Simulation summary

When an In atom (bonded to 5 O; 3.33 Å from the defect) at interstitial H (charge +1; as a hydroxyl; nearest metals Zn at 2.4 Å, Ga at 2.5 Å, Ga at 2.6 Å, In at 2.8 Å and In at 3.0 Å) in low-density amorphous structure of InGaZnO<sub>4</sub> at 4.75 grams per cubic centimetre is calculated with HSE06 on r2SCAN geometries (remark: such values missed their lab check, which had only other elements; a learned potential made the glass; includes a lasting rearrangement of the glass), the ¹¹⁵In C_Q is -173 MHz.
When an In atom (neighbours O at 2.11, 2.14, 2.20, 2.20 and 2.23 Å; H at 1.90 Å; nearest metal In at 3.11 Å; 1.9 Å from the defect) at interstitial H (charge -1; as H on metal; nearest metals In at 1.9 Å, In at 2.0 Å, In at 2.8 Å, In at 2.8 Å and In at 3.3 Å) in amorphous In<sub>2</sub>O<sub>3</sub> (a-In<sub>2</sub>O<sub>3</sub>) is calculated with r2SCAN (remark: such values missed their lab check, which had only other elements; a learned potential made the glass; usually not the lowest form at this charge), the ¹¹⁵In C_Q is 78 MHz and the asymmetry η<sub>Q</sub> of the quadrupole coupling tensor is 0.63.
We ran r2SCAN on an In atom (bonded to 5 O at 2.07 to 2.30 Å) in indium zinc oxide (amorphous, 1 In per 1 Zn) (defect-free quenched configuration #4) (remark: such values missed their lab check, which had only other elements; a learned potential made the glass; the sign means little, as η is near 1) and found that its ¹¹⁵In C_Q is -200 MHz and its asymmetry η<sub>Q</sub> of the quadrupole coupling tensor is 0.90.
When an In atom (bonded to 6 O at 2.12 to 2.33 Å) in amorphous phase of In-Ga-Zn-O with 4:1:1 cation stoichiometry (defect-free quenched configuration #2) is calculated with LAK on r2SCAN geometries (remark: such values missed their lab check, which had only other elements; a learned potential made the glass), the ¹¹⁵In C_Q is 143 MHz.
When an In atom (with a share of the trapped electrons; neighbours O at 2.09, 2.19, 2.26 and 2.32 Å; nearest metal Ga at 2.65 Å; 1.73 Å from the defect) at an O vacancy (charge 0; the missing O was bonded to 1 In and 2 Ga; nearest metals Ga at 1.5 Å, In at 1.7 Å, Ga at 2.9 Å, In at 3.0 Å and Zn at 3.2 Å) in amorphous phase of In-Ga-Zn-O with 4:2:3 cation stoichiometry is calculated with HSE06 on r2SCAN geometries (remark: such values missed their lab check, which had only other elements; a learned potential made the glass), the ¹¹⁵In C_Q is -368 MHz and the asymmetry η<sub>Q</sub> of the quadrupole coupling tensor is 0.05.
When an In atom (bonded to 6 O at 2.09 to 2.41 Å) in amorphous In-Zn oxide (In:Zn = 2:1) (defect-free, quenched sample 2) is calculated with r2SCAN (remark: such values missed their lab check, which had only other elements; a learned potential made the glass), the ¹¹⁵In C_Q is -306 MHz and the asymmetry η<sub>Q</sub> of the quadrupole coupling tensor is 0.63.
We ran LAK on r2SCAN geometries on an In atom (bonded to 6 O; 2.57 Å from the defect) at an O vacancy (charge 0; the missing O was bonded to 3 In; nearest metals In at 1.3 Å, In at 1.9 Å, In at 2.6 Å, In at 3.6 Å and Zn at 3.8 Å) in amorphous In-Ga-Zn oxide (In:Ga:Zn = 3:1:2) (remark: such values missed their lab check, which had only other elements; a learned potential made the glass) and found that its ¹¹⁵In C_Q is -279 MHz.
We ran LAK on r2SCAN geometries on an In atom (bonded to 5 O; 2.43 Å from the defect) at interstitial H (charge +1; as a hydroxyl; nearest metals In at 2.4 Å, In at 2.5 Å, Ga at 2.6 Å, In at 2.8 Å and In at 3.0 Å) in amorphous In-Ga-Zn oxide (In:Ga:Zn = 2:1:1) (remark: such values missed their lab check, which had only other elements; a learned potential made the glass) and found that its ¹¹⁵In C_Q is 226 MHz.
When an In atom (bonded to 5 O at 2.05 to 2.27 Å) in amorphous phase of In-Ga-Zn-O with 2:2:1 cation stoichiometry (defect-free quenched configuration #6) is calculated with r2SCAN with semicore states (remark: such values missed their lab check, which had only other elements; a learned potential made the glass; the sign means little, as η is near 1), the ¹¹⁵In C_Q is -169 MHz.
When an In atom (bonded to 4 O; 3.89 Å from the defect) at an O vacancy (charge +2; the missing O was bonded to 2 In and 1 Ga; nearest metals In at 2.2 Å, Ga at 2.5 Å, Zn at 3.2 Å, Zn at 3.3 Å and In at 3.3 Å) in amorphous phase of In-Ga-Zn-O with 5:1:6 cation stoichiometry is calculated with LAK on r2SCAN geometries (remark: such values missed their lab check, which had only other elements; a learned potential made the glass; includes a lasting rearrangement of the glass; the sign means little, as η is near 1), the ¹¹⁵In C_Q is -182 MHz.
We ran LAK on r2SCAN geometries on an In atom (bonded to 4 O; to 6 O without the defect; 3.62 Å from the defect) at interstitial H (charge -1; as a hydroxyl; nearest metals Ga at 2.4 Å, In at 2.6 Å, In at 2.7 Å, Ga at 2.8 Å and Ga at 2.9 Å) in amorphous In-Ga oxide (In:Ga = 1:1) (remark: such values missed their lab check, which had only other elements; a learned potential made the glass; the structure isn't a minimum in HSE06; metals trap two of the electrons, and in HSE06 such forms are almost never as stable as charge +1; includes a lasting rearrangement of the glass) and found that its ¹¹⁵In C_Q is -227 MHz.
We ran r2SCAN on an In atom (bonded to 5 O; 3.99 Å from the defect) at interstitial H (charge +1; as a hydroxyl; nearest metals Ga at 2.5 Å, Zn at 2.6 Å, In at 2.7 Å, In at 2.9 Å and In at 3.1 Å) in amorphous phase of In-Ga-Zn-O with 3:1:1 cation stoichiometry (remark: such values missed their lab check, which had only other elements; a learned potential made the glass) and found that its ¹¹⁵In C_Q is 316 MHz and its asymmetry η<sub>Q</sub> of the quadrupole coupling tensor is 0.61.
We ran LAK on r2SCAN geometries on an In atom (bonded to 5 O; 3.22 Å from the defect) at an O vacancy holding one H (charge +1; as H on metal; the missing O was bonded to 4 In; nearest metals In at 2.2 Å, In at 2.2 Å, In at 2.3 Å, In at 2.3 Å and In at 3.4 Å) in amorphous phase of In-Ga-Zn-O with 10:1:1 cation stoichiometry (remark: such values missed their lab check, which had only other elements; a learned potential made the glass) and found that its ¹¹⁵In C_Q is 191 MHz.
When an In atom (with a share of the trapped electrons; neighbours O at 2.17, 2.17 and 2.43 Å; nearest metal Zn at 2.70 Å; 1.08 Å from the defect) at an O vacancy (charge 0; the missing O was bonded to 1 In, 1 Ga and 1 Zn; nearest metals In at 1.1 Å, Zn at 1.8 Å, Ga at 2.9 Å, Zn at 3.1 Å and Zn at 3.3 Å) in amorphous phase of In-Ga-Zn-O with 1:1:4 cation stoichiometry is calculated with HSE06 on r2SCAN geometries (remark: such values missed their lab check, which had only other elements; a learned potential made the glass), the ¹¹⁵In C_Q is -385 MHz and the asymmetry η<sub>Q</sub> of the quadrupole coupling tensor is 0.87.
We ran r2SCAN on an In atom (bonded to 6 O at 2.08 to 2.43 Å) in indium zinc oxide (amorphous, 1 In per 3 Zn) (defect-free quenched configuration #3) (remark: such values missed their lab check, which had only other elements; a learned potential made the glass) and found that its ¹¹⁵In C_Q is 283 MHz and its asymmetry η<sub>Q</sub> of the quadrupole coupling tensor is 0.21.